compound; space group; case; method; result; expt.
TiPdNi4; F-43m; -; HSE; density of electronic states g(E) within roughly 0.4 eV on either side of the Fermi level 0.524 states/eV per atom; -
Ti2Co2Cu2GaAl; P-4m2; neutral missing Ti atom (v_Ti) (site 2 of 2), supercell size: 32 atoms; GGA-PBEsol; density of electronic states g(E) within roughly 0.4 eV on either side of the Fermi level 0.766 states/eV per atom; -
TiAl3-type VPt3; -; -; BEEF-vdW; "density of electronic states g(E) within roughly 0.4 eV on either side of the Fermi level 0.942 states/eV per atom; degree of spin polarisation around EF 24.84 %; largest atomic spin magnetic moment 0.695 μB"; VPt3 (phase not stated): ordered moment = 1 μB (for V, 1.7 K, atomically ordered)
Ti2NbCo3; Imma; -; r²SCAN; density of electronic states g(E) within roughly 0.4 eV on either side of the Fermi level 0.730 states/eV per atom; -
FeNb2Te6; C2/m; -; rVV10; "density of electronic states g(E) within roughly 0.4 eV on either side of the Fermi level 0.564 states/eV per atom; degree of spin polarisation around EF -28.74 %; largest atomic spin magnetic moment 2.451 μB"; -
Au3Cu; Pm-3m; W on the Au site (W_Au), sublattice concentration 1/24; GGA-PBEsol; density of electronic states g(E) within roughly 0.4 eV on either side of the Fermi level 0.417 states/eV per atom; -
VW; Pm-3m; neutral missing W atom (Va_W), supercell size: 32 atoms; DFT-LDA; density of electronic states g(E) within roughly 0.4 eV on either side of the Fermi level 0.919 states/eV per atom; -
Al2AsSb; Cm; -; HISS; density of electronic states g(E) within roughly 0.4 eV on either side of the Fermi level 0.219 states/eV per atom; -
Ga2Al6N7P; P3m1; Hg on the Al site (Hg_Al) (site 6 of 6), sublattice concentration 1/18; r²SCAN; density of electronic states g(E) within roughly 0.4 eV on either side of the Fermi level 0.021 states/eV per atom; -
HfTiNbSi6; Cm; neutral missing Si atom (v_Si) (next to 1 Nb, 5 Si and 4 Ti), supercell size: 36 atoms; r²SCAN-L; density of electronic states g(E) within roughly 0.4 eV on either side of the Fermi level 0.577 states/eV per atom; -
Mo4NiCuAl10; Pmmm; -; r²SCAN; density of electronic states g(E) within roughly 0.4 eV on either side of the Fermi level 0.422 states/eV per atom; -
Hf2MoN3; P-6m2; C on the N site (C_N) (site 3 of 3), sublattice concentration 1/24; MVS; density of electronic states g(E) within roughly 0.4 eV on either side of the Fermi level 0.530 states/eV per atom; -
Mo2P3; P-6m2; neutral native P interstitial (P_i), supercell size: 35 atoms; HSE; density of electronic states g(E) within roughly 0.4 eV on either side of the Fermi level 0.278 states/eV per atom; -
Hf2TiMoC2N2; C2; -; r²SCAN; "density of electronic states g(E) within roughly 0.4 eV on either side of the Fermi level 0.339 states/eV per atom; Ti3MoC2N2–Hf3MoC2N2 mixing energy (Imm2 endmembers as reference) 29.17 meV atom⁻¹"; -
HfZr3Se6Te2; P3m1; neutral native Se interstitial (Se_i), supercell size: 36 atoms; rVV10; density of electronic states g(E) within roughly 0.4 eV on either side of the Fermi level 0.285 states/eV per atom; -
InBi2Te4; R-3m; -; HSE06+D3(BJ); density of electronic states g(E) within roughly 0.4 eV on either side of the Fermi level 0.308 states/eV per atom; -